Si5C4Ge [R3m], at 7.5 GPa
functional: DFT-PBE
atomic volume: 11.6 Å3/atom

CoO6PtSr3 [Cc]
functional: PBE+U
atomic volume: 14.0 Å3/atom

Al4P3Sb [Amm2]
functional: DFT-PBE
calculated electronic band gap: 0.47 eV

In2GaSb3S9, sheet
functional: HSE06@PBE
calculated electronic band gap: 1.63 eV

Ag2InMg [Fm-3m]
functional: DFT-PBE
atomic volume: 19.4 Å3/atom

Ga3Al5N8 [Pm]
functional: DFT-r2SCAN
softest optical mode frequency at q = 0 (negative if unstable): 127.0 cm⁻¹
ε_∞ (isotropic average): 4.615
n_∞ (orientational average): 2.148

AsS3Tl3 [R3m], at 0.5 GPa
functional: DFT-PBEsol
direction-averaged hole mass m_h (harmonic mean): 0.351 m_e

Al6AsN5 [Cm]
functional: DFT-PBE
average DOS within approximately ±0.4 eV of the Fermi level: 0.021 states/eV per atom

MgZn5O6 [Cm]
functional: HSE06@PBE
calculated electronic band gap: 2.93 eV

Ag2AlCo [P4/mmm], at 2 GPa
functional: WC
average v_F: 3.154 10⁵ m/s

C2MoSi [P6_3mc], +2% biaxial strain in the (0001) plane
functional: PW91
strain energy: 12.46 meV atom⁻¹
average in-plane stress (tensile positive): 8.317 GPa

AlNi [R-3m], +1.6% uniaxial strain along [1-100]
functional: DFT-PBE
average DOS within approximately ±0.2 eV of the Fermi level: 0.391 states/eV per atom
average v_F: 6.441 10⁵ m/s

ZnCdAl [P4mm]
functional: DFT-PBE
calculated electronic band gap: 0.00 eV

BCo4Lu [P6/mmm], spins ferromagnetic
functional: DFT-PBEsol
lattice parameter along the a axis: 4.871 Å
unit-cell edge length c: 6.754 Å
calculated density: 10.09 g/cm3
avg. NN distance r_NN: 2.212 Å
measured: BCo4Lu (CeCo4B type, P6/mmm): a = 4.94 Å (298 K)

Ni3Pd2PtSi3 [Pm], +2% biaxial strain in the (001) plane, other dimensions held
functional: optB88-vdW
average DOS within approximately ±0.2 eV of the Fermi level: 0.265 states/eV per atom
strain energy: 11.48 meV atom⁻¹
average in-plane stress (tensile positive): 6.448 GPa

FeLaTe3 [Pm-3m]
functional: DFT (LDA)
average DOS within approximately ±0.2 eV of the Fermi level: 1.408 states/eV per atom
spin polarization around the Fermi energy: -61.35 %
maximum local spin moment: 1.734 μB

InN5Sc2Y2 [I4mm], +1% biaxial strain in the (001) plane
functional: DFT-PBEsol
lattice strain Δd/d_0 of the (001) planes: -0.746 %

AsIn2P [F-43m]
functional: DFT-PBEsol
relative energy E_rel (reference: R3m ordering): -0.009 meV atom⁻¹

OSn, two-dimensional (2D) nanosheet, -3% uniaxial strain along a shortest lattice vector
functional: DFT-r2SCAN
avg. NN distance r_NN: 2.209 Å
out-of-plane distance between the outermost atoms: 2.352 Å
distance from oxygen to the closest atom in its first coordination shell: 2.209 Å
first-shell O bond distance (max.): 2.243 Å
resulting in-plane strain in the transverse direction: 2.960 %

CSi [P-6m2], started as WC type
functional: LAK
average DOS within approximately ±0.2 eV of the Fermi level: 0.264 states/eV per atom
average v_F: 11.50 10⁵ m/s

Mg3SSeTe [P3m1], -0.5% uniaxial strain along [11-20]
functional: PBE+D3(BJ)
calculated minimum vertical band gap: 1.225 eV

Mo4SSe7 [Pm], +0.75% biaxial strain in the (001) plane
functional: rev-vdW-DF2
atomic volume: 20.4 Å3/atom

Al3Cu [P4/mmm]
functional: DFT-PBE
atomic volume: 15.1 Å3/atom

Se8Sn3Ta [P2/m], -1% biaxial strain in the (010) plane
functional: r2SCAN+D3(BJ)
lattice parameter along the a axis: 6.126 Å
cell length b: 3.740 Å
unit-cell edge length c: 13.30 Å
calculated density: 6.372 g/cm3
avg. NN distance r_NN: 2.647 Å
distance from tin to the closest atom in its first coordination shell: 2.686 Å

PbAl2TiO6 [P-3m1]
functional: WC
remark: doubtful: it includes the strain energy of another functional's geometry
formation enthalpy: -2.41 eV per atom

BaCeCl3N [Ima2], +2.4% biaxial strain in the (001) plane
functional: DFT-PBE
first-shell N bond distance (max.): 2.100 Å
lattice strain Δd/d_0 of the (001) planes: 0.691 %

As3Ga2In [I-4m2], -0.8% biaxial strain in the (001) plane
functional: CHGNet 0.3.0 (machine-learned potential)
softest optical mode frequency at q = 0 (negative if unstable): 33.19 cm⁻¹

H2SSi [P4/mmm]
functional: DFT-PBE
average DOS within approximately ±0.2 eV of the Fermi level: 0.225 states/eV per atom
average v_F: 4.138 10⁵ m/s

MnNi3 [P4/mmm], +0.8% uniaxial strain along [001]
functional: DFT-PBE
remark: doubtful
average DOS within approximately ±0.4 eV of the Fermi level: 1.383 states/eV per atom

AlGa2Sb3 [I-4m2]
functional: PW91
atomic volume: 30.1 Å3/atom

O3Rb2Te [C2/m], -2% biaxial strain in the (010) plane
functional: DFT-PBEsol
strain energy: 2.523 meV atom⁻¹
average in-plane stress (tensile positive): -0.783 GPa

Al2InN5Sc2 [R3m], R3m order with 12% unlike pairs
functional: DFT-PBEsol
formation enthalpy: -1.25 eV per atom